First-principles data

1. Ni7Hg (Fm-3m): GGA-PBEsol formation energy 0.1 eV per atom
2. ScRhAu2 (P4/mmm): MS2 formation energy -0.7 eV per atom
3. Ir10NiAg (I4/mmm): r²SCAN formation energy 0.1 eV per atom
4. RhIn2 (Cmc2_1): MS-B86bl (remark: doubtful: it includes the strain energy of another functional's geometry) formation energy -0.3 eV per atom
5. Rb3Sc2AlSb3H3 (R3): r²SCAN+SOC formation energy -0.6 eV per atom
6. Ag2YBiTe4 (P2/m): AM05 formation energy -0.5 eV per atom
7. Cr4AlInB4 (C2/m): GGA-PBEsol formation energy -0.3 eV per atom
8. IrCuGaAl (Cmme): optB88-vdW formation energy -0.5 eV per atom